Calculated properties

| crystal | symmetry | case | functional | remark | result |
|---|---|---|---|---|---|
| amorphous Ta$_{2}$O$_{5}$ film surface with an areal OH density of 4.7/nm² | - | reaction Hf(NMe2)4 → HfC8H24N4(H2)* (in which the surface's O-H bond parts, with what it took from the surface in brackets; Hf(NMe2)4 = tetrakis(dimethylamido)hafnium) at a full inhibitor layer of trimethoxy(propyl)silane (bound by Si(nPr)(OMe)3 + H* → SiC5H13O2* + CH4O; 1.6 per nm²), 1.27 nm² of surface per supercell | ωB97M-V//r²SCAN+rVV10 | not checked against measurements; one patch of a glass that a learned potential made; the slab has a lower form | reaction energy (from the separated reactants to the adsorbed products) -1.24 eV |
| a-InZnO (In:Zn = 1:3) | - | In atom (bonded to 6 O; 3.64 Å from the defect) at interstitial H (charge -1; as a hydroxyl; nearest metals Zn at 2.2 Å, Zn at 2.3 Å, In at 2.5 Å, In at 2.6 Å and In at 2.6 Å) | HSE06 on r²SCAN geometries | such values missed their lab check, which had only other elements; a learned potential made the glass; it may ionize in a larger cell; metals trap two of the electrons, and in HSE06 such forms are almost never as stable as charge +1; includes a lasting rearrangement of the glass | quadrupole coupling C_Q of ¹¹⁵In -76 MHz |
| the gas-phase protolysis Al(CH3)2Cl + N2H4 → Al(NH2NH)(CH3)Cl + CH4 | - | - | ωB97M-V//ωB97X-D3(BJ) | - | Eckart tunneling factor at the highest transition state (100 °C) 3.5; Eckart tunneling factor at the highest transition state (200 °C) 2.2; Eckart tunneling factor at the highest transition state (300 °C) 1.7; Eckart tunneling factor at the highest transition state (400 °C) 1.5 |
| W | Im$\bar{3}$m | $\mathrm{C_{i}}$, p(CH$_{4}$) = p(H$_{2}$) = 1 bar, assuming no compound formation | PBEsol on rescaled r²SCAN geometries | the same calculation in r2SCAN missed its lab check on heats of solution | log10 of the solubility in C atoms per host atom (100 °C) -33.8; log10 of the solubility in C atoms per host atom (400 °C) -16.3; log10 of the solubility in C atoms per host atom (800 °C) -7.9 |
| gaseous AgCl(NH3)⁻ | - | doublet, in loosely held pieces, anion of: amminechlorosilver | ωB97X-D3(BJ) | - | zero-point energy 0.996 eV; lowest harmonic wavenumber 45 cm-1; highest harmonic wavenumber 3594 cm-1 |
| otherwise H-terminated Si(001)-(2×1) | - | reaction Cl* + H* → HCl(g) (recombinative desorption; both atoms leave one Ge atom) with both atoms from the first of two neighbouring top atoms that aren't dimerised (GeH-Cl and GeH-H), slab model with a 2.36 nm² lateral cell | transition-state theory on r²SCAN+rVV10 | this method missed its lab check on barriers | log10 of the rate constant of crossing the barrier in s⁻¹ (400 °C) 0.1; log10 of the rate constant of crossing the barrier in s⁻¹ (600 °C) 3.3; log10 of the rate constant of crossing the barrier in s⁻¹ (800 °C) 5.3; log10 of the rate constant of crossing the barrier in s⁻¹ (1000 °C) 6.6 |
| gas-phase dissociative electron attachment e⁻ + W(SiMe3)F5 → WF5⁻ + SiMe3 | - | - | ωB97M-V//ωB97X-D3(BJ) | not checked against measurements | thermochemical threshold energy at 0 K -0.38 eV |
| pseudomorphic Ni/MgO(100) with a clean substrate surface | - | - | DFT-PBEsol | the same calculation in r2SCAN+rVV10 missed its lab check on wetting | energy per atom to add monolayer 1 from the unstrained bulk metal (negative if it wets) 2.29 eV; energy per atom to add monolayer 2 from the unstrained bulk metal -0.25 eV; energy per atom to add monolayer 3 from the unstrained bulk metal 0.11 eV; change in surface energy from the first monolayer, against the bulk metal 4.16 J/m²; binding energy per atom of the first monolayer against free atoms (positive if bound) 3.17 eV |
| one Na atom on free-standing pristine monolayer 1H-WS2 | - | - | rev-vdW-DF2 on r²SCAN+rVV10 geometries | the same calculation in r2SCAN+rVV10 missed its lab check | binding energy (at its deepest site, against the free atom, positive if bound) 0.76 eV; energy relative to the free atom (at the transition state for passing through) 8.03 eV |
| HfO$_{2}$:Ca (Pca2₁, 3.12% cation-site substitution, 1.56% of O sites vacant for charge balance) | - | (111) film, equibiaxial strain +2%, one SQS realization, cell contents Hf$_{31}$CaO$_{63}$ | r²SCAN+rVV10 | not checked against measurements | mean static permittivity (at fixed strain) 23.1; static permittivity normal to the film (at fixed strain) 21.9; mean optical permittivity 4.66; static permittivity along the long axis a (at fixed strain) 20.0; static permittivity along b (at fixed strain) 24.7; static permittivity along the polar axis c (at fixed strain) 24.7 |
| (100) surface of AgCl | - | reaction Ag(NMe2)* → Ag vacancy + Ag(NMe2)(g) at a top Ag atom (originally bonded to 4 Cl), periodic surface cell, 1.81 nm² in area | r²SCAN+rVV10 | not checked against measurements; includes a rearrangement of the surface; the whole slab distorted, so it may not be the real surface | desorption energy of the etch product 3.18 eV |
| gas-phase dissociation Si(iPr)Cl3⁻ → Si(iPr)Cl2 + Cl⁻ | - | - | ωB97M-V//ωB97X-D3(BJ) | not checked against measurements | dissociation energy at 0 K 1.55 eV |